First-principles data

formula  case  method  remark  result
α-cristobalite SiO2(101) with 4.9 single silanols per nm²  reaction O-[C3H9Si]* + MoCl5 → O-MoCl4* + [C3H9Si]Cl at a full inhibitor layer of (dimethylamino)trimethylsilane (bound by SiMe3(NMe2) + H* → SiC3H9* + C2H7N; 2.5 per nm²), 1.63 nm² cell  HSE06-D3(BJ)//r2SCAN+rVV10  not checked against measurements  reaction energy (from the separated reactants to the adsorbed products) 0.05 eV; reaction energy (from the separated reactants to the separated products) -0.20 eV
clean W(110)  reaction MoO2(acac)2 → C10H13MoO6* + H* (by C-H scission; MoO2(acac)2 = bis(acetylacetonato)dioxomolybdenum) at a full inhibitor layer of aniline (bound by aniline → C6H6N* + ½ H2; 2.7 per nm²), lateral cell area: 1.48 nm²  r2SCAN+rVV10  not checked against measurements  transition-state energy (relative to the separated reactants) -0.51 eV; activation barrier (from the adsorbed state) 2.60 eV; shift of the transition-state energy by the inhibitor (inhibited less uninhibited surface, each at its best site) 5.79 eV
a-HfO2 with an OH site density of 6.7 sites/nm²  reaction Hf(NMe2)4 → HfC8H24N4(H)* (in which the surface's O-H bond parts, with what it took from the surface in brackets; Hf(NMe2)4 = tetrakis(dimethylamido)hafnium) at a full inhibitor layer of benzoic acid (bound by PhCOOH + OH* → C7H5O2* + H2O; 5.0 per nm²), less one molecule per cell,, 1.19 nm² supercell, gas pressure 10 Pa  transition-state theory on r2SCAN+rVV10  not checked against measurements; from a constrained structure, not a true saddle; one patch of a glass that a learned potential made; with estimated vibrations  Arrhenius activation energy of the reaction from the adsorbed state (250 °C) 1.35 eV; log10 of the prefactor of the reaction from the adsorbed state in s⁻¹ (250 °C) 9.9; log10 of the rate constant of the reaction from the adsorbed state in s⁻¹ (250 °C) -3.1; log10 of the reverse rate constant in s⁻¹ (250 °C) 7.7; log10 of the forward rate per site in s⁻¹, ignoring the reverse reaction (250 °C) -11.9
clean (100)-oriented TiN surface  reaction [C6H6N]* + W(CO)6 → [C6H6N]W(CO)5* + CO at a full inhibitor layer of aniline (bound by aniline → C6H6N* + ½ H2; 4.5 per nm²), lateral cell area: 1.78 nm²  rev-vdW-DF2//r2SCAN+rVV10  not checked against measurements; from a constrained structure, not a true saddle  transition-state energy (relative to the separated reactants) 5.45 eV
clean Ru(0001)  HfCl4 adsorbed on a full inhibitor layer of CF3C2H4SH (bound by CF3C2H4SH → C3H4SF3* + ½ H2; 5.7 per nm²), less one molecule per cell,, lateral cell area: 1.57 nm²  rev-vdW-DF2//r2SCAN+rVV10  not checked against measurements; the reference layer relaxed to a lower form  molecular adsorption energy (negative if bound) -0.27 eV
2×1 reconstruction of Si(100) with one OH and one H coadsorbed on each dimer and OH at the same end of every dimer in a row  reaction O-H* + Hf(MeCp)2Me(OMe) → O-Hf(MeCp)2(OMe)* + CH4 (Hf(MeCp)2Me(OMe) = methoxo(methyl)bis(methylcyclopentadienyl)hafnium), 1.18 nm² supercell, gas pressure 10 Pa  transition-state theory on HSE06-D3(BJ)//r2SCAN+rVV10  r2SCAN+rVV10 missed its lab check on sticking probabilities; with estimated vibrations  log10 of the rate constant of the reaction from the adsorbed state in s⁻¹ (250 °C) 5.2
clean Cu(111)  tricarbonyl(1,3-cyclohexadiene)ruthenium adsorbed on a full inhibitor layer of pyridine (bound by pyridine → C5H4N* + ½ H2; 4.7 per nm²), lateral cell area: 1.48 nm²  r2SCAN+rVV10  not checked against measurements  molecular adsorption energy (negative if bound) -0.45 eV
Cu2O(100) with 5.6 bridging OH per nm² (a model of copper's native oxide), carrying the product of Mo(cht)(CO)3 → Mo(cht)(CO)2* + CO  H2 adsorbed, lateral cell area: 1.43 nm²  transition-state theory on HSE06-D3(BJ)//r2SCAN+rVV10  not checked against measurements; the reference surface relaxed to a lower form  Arrhenius activation energy of molecular desorption (250 °C) 0.03 eV; log10 of the rate constant of molecular desorption in s⁻¹ (150 °C) 12.2; log10 of the rate constant of molecular desorption in s⁻¹ (250 °C) 12.3; log10 of the rate constant of molecular desorption in s⁻¹ (350 °C) 12.3; log10 of the rate constant of molecular desorption in s⁻¹ (450 °C) 12.3